First-principles data

compound, symmetry, functional, remark, result
Ca₂MgMoO₆, Fm3̄m, DFT-PBEsol, -, ν_VRH 0.271; longitudinal sound velocity vl (polycrystalline) 7.794 km/s; isotropic aggregate VS 4.369 km/s; Debye temperature derived from elastic moduli 638.3 K
In₃S₄, Fd3̄m, DFT-r2SCAN, -, ν_VRH 0.420; longitudinal sound velocity vl (polycrystalline) 4.080 km/s; isotropic aggregate VS 1.512 km/s; Debye temperature derived from elastic moduli 176.9 K
CoRuNi₂Si₂, Pmn2₁, DFT-r2SCAN, -, ν_VRH 0.328; longitudinal sound velocity vl (polycrystalline) 6.343 km/s; isotropic aggregate VS 3.210 km/s; Debye temperature derived from elastic moduli 475.1 K
HfSb, P2₁3, DFT-HSE06, -, ν_VRH 0.274; longitudinal sound velocity vl (polycrystalline) 4.255 km/s; isotropic aggregate VS 2.372 km/s; Debye temperature derived from elastic moduli 280.8 K
A15 Mo₃Pt, Pm3̄n, DFT-PBEsol, -, ν_VRH 0.351; longitudinal sound velocity vl (polycrystalline) 5.640 km/s; isotropic aggregate VS 2.700 km/s; Debye temperature derived from elastic moduli 365.1 K
NaPb₄B₃N₆, Im3̄m, DFT-r2SCAN, -, ν_VRH 0.307; longitudinal sound velocity vl (polycrystalline) 4.194 km/s; isotropic aggregate VS 2.212 km/s; Debye temperature derived from elastic moduli 295.3 K
Mo₃Cu, Pm3̄n, AM05, -, ν_VRH 0.319; longitudinal sound velocity vl (polycrystalline) 6.304 km/s; isotropic aggregate VS 3.247 km/s; Debye temperature derived from elastic moduli 445.5 K
Ni₃Fe₃Cu₂, Cmmm, DFT-r2SCAN, -, ν_VRH 0.317; longitudinal sound velocity vl (polycrystalline) 5.793 km/s; isotropic aggregate VS 3.001 km/s; Debye temperature derived from elastic moduli 445.9 K
Be₃Mn₄Si₃O₁₂Se, P4̄3n, DFT-HSE06, not the ground state, ν_VRH 0.326; longitudinal sound velocity vl (polycrystalline) 7.378 km/s; isotropic aggregate VS 3.749 km/s; Debye temperature derived from elastic moduli 537.0 K
NbCoPb, F4̄3m, HISS, -, ν_VRH 0.308; longitudinal sound velocity vl (polycrystalline) 4.974 km/s; isotropic aggregate VS 2.620 km/s; Debye temperature derived from elastic moduli 335.5 K
AgInSeSO8, Cm, DFT-PBEsol, doubtful: two programs disagree under PBEsol, ν_VRH 0.302
Be8Se7O, P3m1, DFT-PBEsol, -, ν_VRH 0.233; longitudinal sound velocity vl (polycrystalline) 6.126 km/s; isotropic aggregate VS 3.615 km/s; Debye temperature derived from elastic moduli 479.1 K
Cs₂AgRhF₆, Fm3̄m, DFT-PBEsol, -, ν_VRH 0.358; longitudinal sound velocity vl (polycrystalline) 3.570 km/s; isotropic aggregate VS 1.680 km/s; Debye temperature derived from elastic moduli 219.2 K
Ti6PdSb, Pm-3, DFT-PBEsol, -, ν_VRH 0.297; longitudinal sound velocity vl (polycrystalline) 5.838 km/s; isotropic aggregate VS 3.136 km/s; Debye temperature derived from elastic moduli 411.2 K
Np₄S₃O, Pm3̄m, DFT-PBEsol, -, ν_VRH 0.263; longitudinal sound velocity vl (polycrystalline) 4.111 km/s; isotropic aggregate VS 2.331 km/s; Debye temperature derived from elastic moduli 292.1 K
Nb₆RuPd, Pm3̄, PET-OMat-S (machine-learned potential), -, ν_VRH 0.323; longitudinal sound velocity vl (polycrystalline) 5.654 km/s; isotropic aggregate VS 2.894 km/s; Debye temperature derived from elastic moduli 372.3 K